the product complex of the gas-phase protolysis Rh(cod)Cp + CH3OH → Rh(CH3O)(cod) + CpH, singlet; cod: 1,5-cyclooctadiene; ωB97X-D3(BJ); entropy minus the summed entropies of the isolated reactants, all at 1 bar and 298 K: -165.3 J/(mol K); sum of Hirshfeld atomic charges Σq over the fragment from reactant 1: 0.28 e
Σ11 (77-1)/(-5-57)[1-10] asymmetric tilt grain boundary in diamond-cubic Si; HSE06 (remark: from thin grains and few k-points, so it can be tenths of an eV off; a lower structure may exist; may depend on the cell's size); calculated band gap: 1.22 eV; EHO − E_VBM(bulk): -0.11 eV; lowest unoccupied level relative to the bulk CBM: -0.01 eV
VN in P-6m2, vacancy-mediated migration of Co, on the V sublattice, in a pair with one V vacancy; PBEsol on r²SCAN geometries (remark: not checked against measurements; activation energies built on it missed their lab check); migration barrier within the (001) plane: 2.30 eV; upper bound on the migration barrier for three-dimensional diffusion: 2.98 eV; highest saddle-point energy for solute jumps, relative to the most stable solute–vacancy pair: 2.07 eV
the reaction Ti(C6H6)2* → Ti(cyclo[CCHCHCHCHCH])(C6H6)* + H* on Si-terminated C49-TiSi2(021) (axes a < c < b); harmonic transition-state theory on r²SCAN+rVV10//rev-vdW-DF2 (remark: the same calculation in rev-vdW-DF2 missed its lab check on barriers); log10 of the forward rate constant in s⁻¹ at 200 °C: 8.1; log10 of the forward rate constant in s⁻¹ at 300 °C: 8.7; log10 of the forward rate constant in s⁻¹ at 400 °C: 9.2; log10 of the reverse rate constant in s⁻¹ at 300 °C, per site at unit coverages: -5.0; common logarithm of the reaction probability per molecule striking the surface from the gas at 300 °C: -0.5
thermal atomic layer deposition of NiSi from Ni(CH2CHCH2)2, followed by SiCl4 and then H2, on the mixed Ni/Si-terminated NiSi(111) surface, doses: 10 Pa for 2 s then 100 Pa for 10 s then 100 Pa for 10 s, with 5 s purges; a mean-field microkinetic model on r²SCAN+rVV10//rev-vdW-DF2 (worse than guessing on published processes) (remark: this model missed its lab check; growth from the precursor alone may be false; the model has no sink for the precursor's carbon, so any that stays limits growth; no growth of NiSi, with solid SiC favoured; that may be false, as this functional puts deposition too far uphill); net per-cycle Ni growth at 100 °C: 0.00 atoms/nm²; net per-cycle Si growth at 100 °C: 0.00 atoms/nm²
Th impurity in the Σ5 (001) twist GB of fcc Ir, 1 solute atom per 0.74 nm²; r2SCAN (remark: not checked against measurements); surface segregation energy from a substitutional site in bulk Ir, solute at its most stable site on either fracture surface (negative if bound): -5.29 eV
decomposition of surface-bound CH2C(C)CCH to CH2CC* and CHC* on Ru/Si-terminated CsCl-type RuSi (110); rev-vdW-DF2 (remark: this method missed its lab check); activation energy (Ea) relative to the adsorbed reactant state: 1.27 eV
an isolated pair of neutral Se and Ru atoms, lowest electronic state found, classical scattering by the repulsive part of the potential, by centre-of-mass energy; scalar-relativistic Hartree-Fock (remark: not checked against measurements); diffusion cross section at 100 eV: 4.56 Å²; diffusion cross section at 300 eV: 2.91 Å²; diffusion cross section at 1000 eV: 1.57 Å²; diffusion cross section at 3000 eV: 0.830 Å²
Ag at the Σ11 (113)[1-10] STGB in fcc Cu, on Cu sites, solute coverage 1.18 atoms/nm²; r2SCAN; minimum Ag-Cu internuclear distance: 2.60 angstrom; Bader charge on the silver solute: -0.15 e; GB expansion along the plane normal, referenced to the clean GB: 0.04 angstrom
bare Ag(111) surface, ordered monolayer of the thiol C18H38S (R-SH → RS* + ½ H2, R = octadecyl), 3.97 molecules/nm², 2 per cell; rev-vdW-DF2 (remark: not checked against measurements; without the metal adatoms that real thiolates bind); average reaction energy per adsorbate (uncoated surface and gas as reference, negative = favourable): -2.15 eV; monolayer formation energy per unit area from the uncoated surface and the gas (negative if favourable): -8.5 eV/nm²
gas-phase reaction Si(nBu)(NMe2)3 → SiH(NMe2)3 + C4H8, C4H8: 1-butene; ωB97M(2)//PBE0-D3(BJ) (remark: not checked against measurements); ΔrH(298 K): 121.3 kJ/mol
AlSb in F-43m, B on Sb's site, charge -2, no free-carrier scattering, 1e20 defects/cm³, 300 K, relaxation-time approximation; HSE06 (partly with r²SCAN force constants) + T-matrix and Boltzmann transport (remark: the same calculation in r2SCAN missed its lab check on dopants that give free carriers; the defect's scattering is probably a little low); cut-off frequency below which phonon modes account for 50% of the lattice heat conduction: 1.1 THz; cutoff phonon mean free path for 50% accumulation of κ_lat: 580 nm